At the DFT (r2SCAN) level, Sr2Ag3Au2 in C2/m shows an average Bader volume per Sr atom of 19.2 Å³, an average Bader volume per Ag atom of 23.7 Å³ and an average Bader volume per Au atom of 28.5 Å³. At the DFT (r2SCAN) level, CaPd6Sb4 in P-6m2, no. 187 shows a total DOS at the Fermi energy calculated with SOC of 0.39 per eV per atom. According to DFT (r2SCAN), HfRh6SiP3 in P-6 has a Hf-5d N(EF) per eV per Hf atom of 0.39, a Rh-4d N(EF) per eV per Rh atom of 0.36, a Si-3p N(EF) per eV per Si atom of 0.18 and a P-3p N(EF) per eV per P atom of 0.12. According to r2SCAN+U, MnPd2F8 in C2/c, no. 15 has a c-axis electron effective mass of 1.2 m₀, an effective electron mass along a* of 13 m₀ and an electron mass parallel to the b-axis of 16 m₀.